## missing O atom near the interface of amorphous ZrO₂ with amorphous SiO₂, a-ZrO₂ side, 0.3 Å from interface 1, local coordination 1 Si + 1 Zr
DFT-r2SCAN results
remark: one site in one model; a metastable level in HSE06; a lower structure may be missing; the same calculation in HSE06 missed its lab check
transition level above valence band of amorphous ZrO2 (+2/+1): 3.28 eV

## interstitial H atom in the vicinity of the a-ZrO₂/a-Al₂O₃ interface, on the a-Al₂O₃ side, 2.7 Å from interface 1, bonds: 1 O at charge +1, 1 Al at charge -1
TASK results
remark: one site in one model; the same calculation in HSE06 missed its lab check
transition level above valence band of amorphous ZrO2 (+1/-1): 3.67 eV